Simulation summary

- AsMe3 adsorbed on bare Cu(111), molecular adsorbate, areal density 1.14 nm⁻²: rev-vdW-DF2 (remark: the same calculation in r2SCAN+rVV10 missed its lab check) E$_{ads}$ (negative for stable adsorption) -1.18 eV
- CoI2 adsorbed on Si-terminated CoSi2(111): rev-vdW-DF2 (remark: this method missed its lab check on binding energies) harmonic ΔG$_{ads}$ at 200 °C, 10 Pa -2.63 eV, harmonic ΔG$_{ads}$ at 300 °C, 10 Pa -2.35 eV, harmonic ΔG$_{ads}$ at 400 °C, 10 Pa -2.07 eV
- Ge_Al defect 4.3 Å beneath the Al/Rh-terminated (110) surface of RhAl: rev-vdW-DF2 vertical offset of Ge above the highest atoms of the clean substrate -4.30 angstrom, Ge offset from the lattice site 0.01 angstrom, Ge–Rh NN distance 2.51 angstrom, Ge–Al NN distance 3.02 angstrom, Bader charge of the germanium atom 0.42 e, largest shift in a host atom's position 0.05 angstrom
- single Al_Ru defect on a site 2.3 Å under the stepped (10$\bar{1}$5) surface of Ru: rev-vdW-DF2 (remark: this method missed its lab check on pure metals) Al-for-Ru substitution energy vs. solid aluminum and ruthenium -1.02 eV, energy of the impurity at this site relative to the same kind of site 3.9 Å deep (negative means more stable here) -0.31 eV
- HfO$_2$ glass, one He atom, guest in the most stable position of one cell, its centre 2.14 Å from the nearest atom of the empty glass, nearest guest–host pair He–O at 2.25 Å: r2SCAN on r2SCAN+rVV10 geometries (remark: not checked against measurements; a learned potential made the glass) dissolution energy (referenced to the free gas, negative if favorable) 0.46 eV
- TS3 for Si–O bond cleavage in SiF$_3$-OSi(OSiH$_3$)$_3$ (SiO$_2$ cluster model) by aqueous OH⁻, 3 further explicit waters, etchant at 1 mol/L, associative path; at this point: Si-O breaks and 3 H transfers: ωB97M-V/SMD//B3LYP-D4 WBI of the Si–O bond to the leaving group 0.44, net atomic charge of the silicon centre from intrinsic atomic orbitals 1.91 e, IAO atomic charge on the departing O atom -0.98 e
- amorphous InGaZnO$_4$ containing an H_i defect: HSE (remark: a learned potential made the glass; not checked against measurements; some of its traps are shallow in r2SCAN, and may ionise in a larger cell) standard deviation among sites of the energy of the hydroxyl form with two neighbouring trapped electrons minus that of the hydride form in the -1 charge state 0.45 eV
- gaseous Nb(NH2NH)F4: ωB97X-D3(BJ) permanent electric dipole moment (μ) 6.75 D
- bare a-Al$_2$O$_3$ surface, C atom (in C2H6Al; bonded to 3 H and Al) of reacted AlMe2Cl (split into C2H6Al (on Al and O) and Cl (on Al)), coverage = 0.90/nm2: HSE06 ΔSCF on r2SCAN+rVV10 geometries (remark: its lab check passed, but had no case like this; one small patch, and a learned potential made the glass; other products may be lower) C 1s XPS peak position on a binding-energy scale zeroed at the adsorbate-free surface's vacuum level and calibrated with one measured line 289.63 eV
- pristine RuAl(110), surface Ru atom (bonded to 6 Al and 4 Ru, and to Ti and I of the adsorbate; 0.1 Å above the adsorbate-free surface's top heavy atom; one of 2 alike) beside reacted TiI4 (split into I3Ti (on Al and Ru) and I (on Al and Ru)), coverage = 1.00/nm2: PBEsol ΔSCF on r2SCAN+rVV10 geometries (remark: its lab check passed, but had no case like this; its calibration, in a metal, may not carry over; other products may be lower) BE(Ru 3d5/2) relative to the Fermi edge with single-line experimental calibration 279.13 eV
- gaseous InCl2(OCH2CF3)⁺, doublet, cation of: dichloro(2,2,2-trifluoroethoxo)indium: ωB97X-D3(BJ) stockholder (Hirshfeld) charge on In 0.78 e, Hirshfeld charge per Cl atom -0.10 e, Hirshfeld charge on the 2,2,2-trifluoroethoxo ligand 0.42 e, Hirshfeld spin on In 0.01, per-atom Cl Hirshfeld spin population 0.01, Hirshfeld spin population on the 2,2,2-trifluoroethoxo ligand 0.98
- L12 ZrIr$_3$ [Pm$\bar{3}$m, #221], after r2SCAN structural relaxation: LAK ⟨v$_F$⟩ 6.71 ×10⁵ m/s
- the gas-phase dissociation Al(MeCp)Me2⁺ → Al(MeCp)Me⁺ + CH3: ωB97M-V//ωB97X-D3(BJ) (remark: not checked against measurements) 0 K dissociation energy 0.57 eV
- gaseous PdO, name: palladium monoxide: binary-encounter-Bethe (BEB) theory on Hartree-Fock orbitals with an ωB97M-V threshold (remark: not checked against measurements; Hartree-Fock's electronic state may differ from DFT's) Maxwellian electron-impact ionization rate coefficient at T$_e$ = 2 eV 1.8e-16 m³/s, Maxwellian electron-impact ionization rate coefficient at T$_e$ = 3 eV 1.4e-15 m³/s, Maxwellian electron-impact ionization rate coefficient at T$_e$ = 5 eV 9.2e-15 m³/s, Maxwellian electron-impact ionization rate coefficient at T$_e$ = 10 eV 4.7e-14 m³/s
- cleavage of free ReOF$_4$⁺ into ReOF$_3$ and F with the charge retained on the F fragment: ωB97M-V//ωB97X-D3(BJ) (remark: not checked against measurements) 0 K dissociation energy 11.40 eV
- 4H-SiC [P63mc], F on C's site next to a vacancy of Si, in its lowest form at each charge: DD-r2SCAN (remark: not checked against measurements) algebraically smallest eigenvalue of P$_{ij}$, the elastic dipole tensor, in the -1 charge state with E$_F$ at the valence-band edge (positive if the crystal expands) 3.8 eV, second-largest principal value of the elastic dipole tensor P$_{ij}$ at q = -1 with the Fermi level at the valence band edge (positive sign for expansion) 4.1 eV, largest principal value of the elastic dipole tensor in charge state -1 with the Fermi level at the VBM (positive for lattice expansion) 10.8 eV
- gaseous PbO⁻, doublet, anion of: lead monoxide: ωB97X-D3(BJ) Pb–O separation 1.956 angstrom
- gaseous SnH2(OMe)2, name: dihydridodimethoxotin: ωB97M-V//ωB97X-D3(BJ) (remark: not checked against measurements) vertical IP 9.96 eV, AIE 9.12 eV, adiabatic electron affinity (AEA) 0.39 eV, vertical detachment energy of the anion 2.18 eV
- P21/c HfO$_2$ co-doped with 6.25% Ta on the cation sublattice and 3.12% N on the anion sublattice, 0 GPa, Hf$_{30}$Ta$_2$O$_{62}$N$_2$ quasirandom supercell, single configuration: LDA (remark: not checked against measurements) average high-frequency dielectric constant ε$_∞$ 5.17
- (Al, Ta) co-doped SrHfO$_3$ perovskite (1 Al and 1 Ta on Hf sites per 8 f.u.), zero-stress geometry in P$\bar{1}$, lowest-energy atomic arrangement found, axes chosen so that a$_{pc}$ ≤ b$_{pc}$ ≤ c$_{pc}$: r2SCAN+rVV10 (remark: not checked against measurements) unit-cell edge length a 4.027 angstrom, lattice parameter b 4.028 angstrom, cell parameter along the c axis 4.038 angstrom, V/f.u. 65.50 Å3, mean octahedron–anion–octahedron bond angle 162.1 degrees, greatest deviation of any interaxial angle from 90° 0.1 degrees
- amorphous Ta2O5 surface model with OH at 4.7 nm⁻² and a bound Mo(CO)5 species produced from Mo(CO)6 with loss of CO, reaction Mo(CO)5* + H2 → Mo(CO)4(H2)* + CO, supercell area 1.27 nm², p_gas = 10 Pa: transition-state theory on optB88-vdW//r2SCAN+rVV10 (remark: not checked against measurements; one patch of a glass that a learned potential made; the adsorbed and transition states count from slightly different forms of the surface; the ligand could probably leave far faster unaided; the reference surface relaxed to a lower form; the saddle may be that of another motion; the slab has a lower form) log10 of the first-order rate constant for reaction of the adsorbed species, in s⁻¹, at 250 °C 3.2
- zinc-blende boron nitride, sodium substitutional on boron, q = +1, S = 3/2, without phonon–carrier scattering, n$_{def}$ = 1×10²⁰ cm⁻³: r2SCAN + T-matrix and Boltzmann transport (remark: this method missed its lab check on dopants that give free carriers; leaves out scattering by the defect's spin or reorientation) average defect scattering rate of 3 THz phonons from mass contrast alone 0.022 ns⁻¹, average defect scattering rate of 4 THz phonons from mass contrast alone 0.074 ns⁻¹, average defect scattering rate of 6 THz phonons from mass contrast alone 0.45 ns⁻¹, average defect scattering rate of 8 THz phonons from mass contrast alone 1.9 ns⁻¹, average defect scattering rate of 12 THz phonons from mass contrast alone 23 ns⁻¹, average defect scattering rate of 16 THz phonons from mass contrast alone 63 ns⁻¹
- (101) surface of α-cristobalite SiO$_2$ with a single-silanol density of 4.9 nm⁻², N atom (in C12H34HfN4; bonded to H, 2 C and Hf; donating an H bond to O; N-C 1.48 to 1.49 Å, N-Hf 2.41 Å) of reacted Hf(NEtMe)4 (turned into C12H34HfN4 (with H2 from the slab, on O)), coverage = 0.61/nm2: r2SCAN ΔSCF on r2SCAN+rVV10 geometries (remark: its lab check passed, but had no case like this; other products may be lower) N 1s XPS peak position on a binding-energy scale zeroed at the adsorbate-free surface's vacuum level and calibrated with one measured line 405.72 eV
- a-Si$_3$N$_4$ slab terminated by NH$_2$ (4.3 nm⁻²) and NH (4.3 nm⁻²), reaction N-[C4H8O]* + Ru(EtCp)2 → N-Ru(EtCp)* + [C4H8O]EtCp* (Ru(EtCp)2 = bis(ethylcyclopentadienyl)ruthenium) at a full inhibitor layer of butanal (bound by butanal → C4H8O*; 0.9 per nm²), 1.16 nm² supercell, gas pressure 10 Pa: transition-state theory on optB88-vdW//r2SCAN+rVV10 (remark: not checked against measurements; a structure isn't fully relaxed; from a constrained structure, not a true saddle; its edge-sharing tetrahedra may be unusually reactive; one patch of a glass that a learned potential made; the slab has a lower form; with estimated vibrations) log10 of the first-order rate constant for reaction of the adsorbed species, in s⁻¹, at 250 °C -40.5
- the reaction MoCp(CO)* → Mo(Cp)* + CO* on Mo(110): harmonic transition-state theory on RPBE//rev-vdW-DF2 (remark: close to its periodic image, so may depend on the cell's size) log10 k$_f$(200 °C) in s⁻¹ 9.1, log10 k$_f$(300 °C) in s⁻¹ 10.1, log10 k$_f$(400 °C) in s⁻¹ 10.7
- isolated system of one neutral argon atom and one neutral hafnium atom, lowest-energy electronic solution found, vs. two non-interacting atoms: scalar-relativistic PBE0 (remark: not checked against measurements) E$_{int}$ at R = 0.3 Å 7533.5 eV, E$_{int}$ at R = 0.35 Å 5025.8 eV, E$_{int}$ at R = 0.4 Å 3472.5 eV, E$_{int}$ at R = 0.45 Å 2438.5 eV, E$_{int}$ at R = 0.5 Å 1742.2 eV, E$_{int}$ at R = 0.6 Å 952.7 eV
- bare NiAl(110), I atom (bonded to 2 Ni and Al of the surface; one of 3 alike) of reacted SiI4 (split into Si (on Al and Ni) and 4 × I (on Al and Ni)), coverage 1.08 per nm²: r2SCAN ΔSCF on r2SCAN+rVV10 geometries (remark: not checked against measurements; other products may be lower) ΔBE(I 3d5/2) vs. I bonded to Si in SiI$_4$(g) (adsorbate-free surface work function Φ added) -1.77 eV, initial-state contribution to the I 3d5/2 core-level shift relative to I bonded to Si in gas-phase SiI$_4$, with the work function of the adsorbate-free surface added 0.88 eV, final-state contribution to the I 3d5/2 core-level shift relative to I bonded to Si in gas-phase SiI$_4$, with the work function of the adsorbate-free surface added -2.65 eV
- Si$_3$H$_8$_ad → SiH$_3$SiHSiH$_3$_ad + H_ad on δ-Ni$_2$Si (100) (Ni-terminated, axes b < a < c): harmonic transition-state theory on r2SCAN+rVV10//rev-vdW-DF2 (remark: the same calculation in rev-vdW-DF2 missed its lab check on barriers; an adsorbate has partly split; the barrier may be too low, as DFT didn't follow the whole path; it probably has a faster way to split) log10 k$_f$(200 °C) in s⁻¹ 8.5, log10 k$_f$(300 °C) in s⁻¹ 9.4, log10 k$_f$(400 °C) in s⁻¹ 10.1
- the gas-phase abstraction RuCl2(CO)3 + H → RuCl(CO)3 + HCl: CCSD(T)//ωB97X-D3(BJ) (remark: the same calculation in ωB97M-V missed its lab check on activation energies; its basis overbinds saddles with such heavy atoms, so the barrier is probably too low) doublet TS enthalpy relative to isolated reactants (T = 298 K) -104.6 kJ/mol
- the gas-phase dissociative ionization e⁻ + MoCpMe2 → MoCpMe + CH3⁺ + 2 e⁻: r2SCAN-D4//ωB97X-D3(BJ) (remark: not checked against measurements; a ground state's spin is unsure) thermochemical reaction threshold ΔE(0 K) 12.39 eV
- SiCl$_3$ adsorbate on Ni(111): optB88-vdW//rev-vdW-DF2 (remark: the same calculation in rev-vdW-DF2 missed its lab check) E$_{form}$ (ref. HCl(g), SiH$_4$(g), H$_2$(g)) -3.85 eV
- gas-phase reaction Hf(MeCp)2(CH3)2 + HOSiH2OSiH2OH → Hf(OSiH2OSiH2OH)(MeCp)(CH3)2 + MeCpH, path: direct proton transfer from the second OH; second reactant: a molecular model of a pair of neighbouring silanols; surface modeled: silica; MeCpH: 1-methylcyclopentadiene: ωB97X-D3(BJ) relative entropy ΔS of the singlet TS in step 2 of 2 at 298 K and 1 bar (separated reactants as zero) -183.8 J/(mol K), ZPE(TS) − ΣZPE(separated reactants) for step 2 of 2 on the singlet path -7.5 kJ/mol